1. InGa5B2Sb8 [#160], ε_[11-20] = -1%, uniaxial: MACE-MPA-0+D3(BJ) (machine-learned potential) (remark: without LO-TO splitting) ω_max(Γ) 487 cm^-1
2. Na2AgCl3 [Immm], +1% biaxial strain in the (001) plane: DFT (PBEsol) (remark: without LO-TO splitting) ω_max(Γ) 182 cm^-1
3. RaP2O6 [#162]: DFT (PBEsol) (remark: without LO-TO splitting) ω_max(Γ) 891 cm^-1
4. La2NiZn [Amm2], +3% biaxial strain in the (001) plane: DFT (r2SCAN) (remark: without LO-TO splitting) ω_max(Γ) 156 cm^-1
5. SrAl2S4 [Cccm]: DFT (r2SCAN) (remark: without LO-TO splitting) ω_max(Γ) 523 cm^-1
6. Nb10FeRe [#139]: DFT (PBEsol) (remark: without LO-TO splitting) ω_max(Γ) 249 cm^-1
7. Li2HgSnSeTe3 [Cm]: DFT (r2SCAN) (remark: without LO-TO splitting) ω_max(Γ) 350 cm^-1
8. FeNi4 [#71]: EAM (force field) (remark: without LO-TO splitting) ω_max(Γ) 416 cm^-1
9. SeOF2 [Pca21], at 4 GPa: PET-OMAD-S+D3(BJ) (machine-learned potential) (remark: without LO-TO splitting) ω_max(Γ) 866 cm^-1
10. CaGa2S2Se2 [#66]: SevenNet-l3i5 (machine-learned potential) (remark: without LO-TO splitting) ω_max(Γ) 362 cm^-1
11. FrRbTiCl6 [F-43m], on the lattice of FrCsTiCl6: DFT (r2SCAN) (remark: without LO-TO splitting) ω_max(Γ) 322 cm^-1
12. RaCu2Cl6 [#71]: DFT (PBEsol) (remark: without LO-TO splitting) ω_max(Γ) 370 cm^-1